Calculated properties

compound; symmetry; case; expt.; method; remark; result
orthorhombic Ga3AlP2As2; #42; -; -; PBEsol+D3; -; calculated direct gap Eg,dir 1.305 eV
orthorhombic Fe5Co6Ga; #65; -; -; r2SCAN meta-GGA; -; V/N 11.5 Å³ per atom
VMnCo4Ga2; R-3m; R-3m order with 50% unlike pairs; -; DFT (PBEsol); -; magnetic moment 0.74 μB per atom
cubic PuIn3; #221; -; -; r2SCAN meta-GGA; -; "mean density of states in a window of roughly ±0.4 eV centred on EF 1.615 states/eV per atom; highest spin magnetic moment among all atomic sites 5.558 μB"
36H-SiC; P3m1; +1.5% uniaxial strain along [0001]; unstrained SiC (α, P63mc): electron mass = 0.6 m_e (averaged effective mass); GFN1-xTB (tight binding); -; electron band mass 0.75 m0
Pb3HgSSe3; Cm; -; -; SG4; -; electron band mass 0.32 m0
LaYScAlO6; R3; -1.5% uniaxial strain along [11-20], other dimensions held; -; r2SCAN meta-GGA; -; "strain-induced change in total energy 2.910 meV per atom; σ (uniaxial, tension positive) -4.670 GPa"
L21 FeCo2Ge; -; +1% biaxial strain in the (001) plane; -; DFT (PBEsol); doubtful: the average over energy may be far from the value at the Fermi level itself, and can even change the other way; mean density of states in a window of roughly ±0.2 eV centred on EF 1.204 states/eV per atom
tetragonal V3MoC4; #123; on the lattice of V3CrC4; -; mBEEF; -; calculated band-gap energy 0.00 eV
hexagonal Ti6CuTe2; #189; on the lattice of Zr6CuTe2; -; DFT (PBEsol); -; calculated band-gap energy 0.00 eV
SrCaCd2O4; I4/mmm; -; -; TASK; -; mean density of states in a window of roughly ±0.2 eV centred on EF 0.037 states/eV per atom
Ni4Au3; I4/mmm; spins ferromagnetic; -; r2SCAN-L; -; calculated band-gap energy 0.00 eV
tetragonal MnRu2Al3; #123; -; -; SevenNet-l3i5 (machine-learned potential); -; V/N 13.8 Å³ per atom
Bi3TeS2; P-3m1; -; -; DFT-LDA; -; calculated band-gap energy 0.00 eV
Ru4Rh2NiAl7; C2/m; at 9 GPa; -; SOGGA; -; mean density of states in a window of roughly ±0.4 eV centred on EF 0.322 states/eV per atom
orthorhombic SrAg2GeS4; #31; +3% biaxial strain in the (100) plane; -; SCAN; -; hole eff. mass (directional harmonic avg.) 1.400 m0
orthorhombic BaSr5ZrO8; #71; -; -; r2SCAN meta-GGA; -; calculated band-gap energy 3.84 eV
orthorhombic Ba2CuO3; #71; +3.6% biaxial strain in the (001) plane; -; r2SCAN meta-GGA; -; V/N 17.8 Å³ per atom
orthorhombic NdNiAl2; #63; +1% uniaxial strain along [001]; -; DFT (PBEsol); -; calculated band-gap energy 0.00 eV
tetragonal CoPt5Zn4; #123; -0.5% biaxial strain in the (001) plane; -; DFT (PBEsol); -; "mean density of states in a window of roughly ±0.2 eV centred on EF 0.434 states/eV per atom; spin polarisation of the electronic states near the Fermi level -39.04 %; highest spin magnetic moment among all atomic sites 1.988 μB; strain-induced change in total energy 0.465 meV per atom; avg. in-plane stress (+ = tension) -1.163 GPa"
rhombohedral MgNi4Ga3; #166; -; -; PET-OMat-S (machine-learned potential); without LO-TO splitting; highest-frequency Γ mode without LO–TO splitting 311 cm^-1
orthorhombic Mn4Fe3Ni; #69; -; -; DFT (PBEsol); -; "a-axis lattice constant 5.483 Å; b 7.866 Å; lattice parameter c 7.989 Å; volumetric mass density 8.596 g/cm3; mean nearest-neighbour distance 2.397 Å"
rhombohedral BaNbP2; #166; -; -; r2SCAN+SOC; -; "mean density of states in a window of roughly ±0.2 eV centred on EF 0.613 states/eV per atom; average Fermi velocity 3.721 10⁵ m/s"
tetragonal Nb5Te4; #87; +1% uniaxial strain along [001]; -; PET-OMat-S (machine-learned potential); -; "strain-induced change in total energy 0.287 meV per atom; σ (uniaxial, tension positive) 0.411 GPa"